{"compound": "the reaction Ru(C6H6)(chd)* → Ru(cyclo[CCHCHCHCHCH])(chd)* + H* on Ru(0001) precovered with 3.8 NH per nm²", "system": "1.59 nm² cell, chd: 1,3-cyclohexadiene", "method": "r²SCAN+rVV10//rev-vdW-DF2", "remark": "the same calculation in rev-vdW-DF2 missed its lab check on clean surfaces' barriers; any barrier to entering the layer is left out", "energy of the transition state relative to the gas-phase reactant [eV]": -0.64}